First-principles data

baddeleyite-type HfO2, zirconium–oxygen defect pair (Zr_Hf–O_i), charge state -2
functional: r2SCAN
2-atom average QTAIM charge for the lower-valued of 2 kinds of O site 3.0 Å from the defect centre: -1.33 e
partial charge q from Bader analysis of one O atom 3.0 Å away from the defect center, the higher in signed value of 2 types there: -1.28 e
Bader partial charge q on one hafnium atom lying 3.1 Å from the defect center: 2.65 e
Bader partial charge q on one oxygen atom lying 3.1 Å from the defect center: -1.36 e
Bader partial charge q on one oxygen atom lying 3.2 Å from the defect center: -1.34 e
Bader partial charge q on one oxygen atom lying 3.3 Å from the defect center: -1.34 e

β-ZrF4(-111), reaction Zr* + 4 F* + 2 CH3OH(g) → Zr vacancy + ZrF2(OCH3)2(g) + 2 HF(g) at a top Zr atom (originally bonded to 6 F), 1.80 nm² cell
functional: rev-vdW-DF2//r2SCAN+rVV10
remark: r2SCAN+rVV10 missed its lab check on which materials etch
ΔE_overall per atom removed: 2.79 eV